Calculated properties

formula & space group & functional & result \\
\hline
Ca1 Ni1 O8 Se2 & R-3, rhombohedral & r²SCAN+U & mean Bader basin volume (Ca) 13.4 Å³; mean Bader basin volume (Ni) 8.8 Å³; mean Bader basin volume (Se) 7.9 Å³; mean Bader basin volume (O) 13.3 Å³ \\
C8H7BrO2Ru & P-1, triclinic & r²SCAN+rVV10 & mean Bader basin volume (Ru) 15.3 Å³; mean Bader basin volume (H) 6.2 Å³; mean Bader basin volume (C) 10.3 Å³; mean Bader basin volume (O) 19.3 Å³; mean Bader basin volume (Br) 39.2 Å³ \\
Ca1 Mg2 Zn6 & Immm, orthorhombic & r2SCAN & mean Bader basin volume (Ca) 13.8 Å³; mean Bader basin volume (Mg) 6.7 Å³; mean Bader basin volume (Zn) 23.0 Å³ \\
Ir1 Ni3 Sb8 & P2/m, monoclinic & r2SCAN & mean Bader basin volume (Ni) 14.2 Å³; mean Bader basin volume (Ir) 22.0 Å³; mean Bader basin volume (Sb) 24.3 Å³ \\
Ruddlesden-Popper Ca2MnO4 & I4_1/acd, tetragonal & r²SCAN+U & mean Bader basin volume (Ca) 11.5 Å³; mean Bader basin volume (Mn) 6.4 Å³; mean Bader basin volume (O) 12.8 Å³ \\
Ba3 Ce1 Cr2 O9 & C2, monoclinic & r²SCAN+U & mean Bader basin volume (Ba) 21.4 Å³; mean Bader basin volume (Ce) 14.6 Å³; mean Bader basin volume (Cr) 7.0 Å³; mean Bader basin volume (O) 12.5 Å³ \\
Cu1 Ga2 Sr8 & C2/m, monoclinic & r2SCAN & mean Bader basin volume (Sr) 28.8 Å³; mean Bader basin volume (Cu) 63.3 Å³; mean Bader basin volume (Ga) 63.0 Å³ \\
NbNi4Ge2 & P42/mnm & r2SCAN & mean Bader basin volume (Nb) 14.8 Å³; mean Bader basin volume (Ni) 11.3 Å³; mean Bader basin volume (Ge) 14.3 Å³ \\
Cu1 Ga1 Ir1 Rh1 & F-43m, cubic & r2SCAN & mean Bader basin volume (Rh) 15.1 Å³; mean Bader basin volume (Ir) 17.7 Å³; mean Bader basin volume (Cu) 9.9 Å³; mean Bader basin volume (Ga) 10.1 Å³ \\
Hf1 Pd2 Zr1 & Amm2, orthorhombic & r2SCAN & mean Bader basin volume (Hf) 14.6 Å³; mean Bader basin volume (Zr) 14.3 Å³; mean Bader basin volume (Pd) 23.0 Å³ \\
Ag1 Au4 Ba1 Sn2 & R-3m, rhombohedral & r2SCAN & mean Bader basin volume (Ba) 27.5 Å³; mean Bader basin volume (Ag) 15.8 Å³; mean Bader basin volume (Au) 25.4 Å³; mean Bader basin volume (Sn) 22.2 Å³ \\
ScMgRh4Ga2 & P4/mmm & r2SCAN & mean Bader basin volume (Sc) 9.1 Å³; mean Bader basin volume (Mg) 4.9 Å³; mean Bader basin volume (Rh) 18.9 Å³; mean Bader basin volume (Ga) 12.5 Å³ \\
Au1 N1 Sc1 Zr2 & P4/mmm, tetragonal & r2SCAN & mean Bader basin volume (Sc) 10.8 Å³; mean Bader basin volume (Zr) 14.7 Å³; mean Bader basin volume (Au) 33.5 Å³; mean Bader basin volume (N) 12.5 Å³ \\
YRuPd2B & P4/mmm & r2SCAN & mean Bader basin volume (Y) 13.8 Å³; mean Bader basin volume (Ru) 18.6 Å³; mean Bader basin volume (Pd) 18.1 Å³; mean Bader basin volume (B) 6.9 Å³ \\
Ca3 Pd1 Si3 & C2/m, monoclinic & r2SCAN & mean Bader basin volume (Ca) 14.3 Å³; mean Bader basin volume (Pd) 24.2 Å³; mean Bader basin volume (Si) 28.1 Å³ \\
SrPu4S8 & C2/m & r²SCAN+rVV10 & mean Bader basin volume (Sr) 20.3 Å³; mean Bader basin volume (Pu) 19.9 Å³; mean Bader basin volume (S) 34.5 Å³ \\
Ag1 Mg4 Zr1 & P4/mmm, tetragonal & r2SCAN & mean Bader basin volume (Mg) 11.3 Å³; mean Bader basin volume (Zr) 41.4 Å³; mean Bader basin volume (Ag) 37.5 Å³ \\
C22H10Cl2F2O4 & P2_1/c, monoclinic & r²SCAN+rVV10 & mean Bader basin volume (C) 9.4 Å³; mean Bader basin volume (H) 6.0 Å³; mean Bader basin volume (O) 16.2 Å³; mean Bader basin volume (Cl) 30.1 Å³; mean Bader basin volume (F) 16.3 Å³ \\
Au4 Ga1 Sn5 & Immm, orthorhombic & r2SCAN & mean Bader basin volume (Au) 26.4 Å³; mean Bader basin volume (Ga) 20.4 Å³; mean Bader basin volume (Sn) 24.3 Å³ \\
Mg5 Pt2 Y1 & Immm, orthorhombic & r2SCAN & mean Bader basin volume (Y) 18.0 Å³; mean Bader basin volume (Mg) 9.6 Å³; mean Bader basin volume (Pt) 50.4 Å³ \\
B4 Eu2 Rh4 Ru1 & Fmmm, orthorhombic & r2SCAN & mean Bader basin volume (Eu) 17.5 Å³; mean Bader basin volume (Ru) 17.6 Å³; mean Bader basin volume (Rh) 16.2 Å³; mean Bader basin volume (B) 8.9 Å³ \\
Ga1 In1 Pt2 & Pmmn, orthorhombic & r2SCAN & mean Bader basin volume (Pt) 22.0 Å³; mean Bader basin volume (In) 17.3 Å³; mean Bader basin volume (Ga) 12.3 Å³ \\
Ga1 Pb1 Rb1 Te3 & Cmcm, orthorhombic & r²SCAN+rVV10 & mean Bader basin volume (Rb) 29.9 Å³; mean Bader basin volume (Pb) 26.4 Å³; mean Bader basin volume (Ga) 18.2 Å³; mean Bader basin volume (Te) 47.3 Å³ \\
Na1 Np1 Rb2 Se4 & P2/m, monoclinic & r²SCAN+rVV10 & mean Bader basin volume (Rb) 28.8 Å³; mean Bader basin volume (Na) 9.6 Å³; mean Bader basin volume (Np) 20.1 Å³; mean Bader basin volume (Se) 39.5 Å³ \\